Calculated properties

At the DFT-LDA level, the hafnium tin sulfide HfSnS4 in P-3m1 shows an atomic volume of 21.2 Å³ per atom.
According to r²SCAN, the indium copper gallium oxide InCuGa2O4 in P-6m2 has an atomic volume of 11.8 Å³ per atom.
According to r²SCAN, a nanosheet of zirconium tin selenide ZrSnSe4 (ε_biax = +3% in plane) has a conduction band minimum below the vacuum level of 6.24 eV.
At the revPBE level, the tin lanthanum tantalum oxide Sn2LaTaO6 in C2/m shows a computed E_g^dir of 2.136 eV.
At the GGA-PBEsol level, Hf2Nb2N3 in R3m shows an atomic volume of 12.4 Å³ per atom.
At the GGA-PBEsol level, SnGe3Si2N8 in Pm (-1.6% biaxial strain in the (001) plane) shows a half-trace of the in-plane stress tensor (compression negative) of -4.865 GPa.
At the DFT-LDA level, the lead iron cobalt oxide Pb2FeCoO6 in Fm-3m (pressurized to 12 GPa) shows a density of electronic states g(E) within roughly 0.2 eV on either side of the Fermi level of 0.624 states/eV per atom, a spin polarization P close to the Fermi level of -13.35 % and a maximum local spin moment of 2.232 μ_B.
At the PBEsol+D3(BJ) level, Al3 B5 N8 in Amm2 (pressurized to 6 GPa) shows an atomic volume of 9.2 Å³ per atom.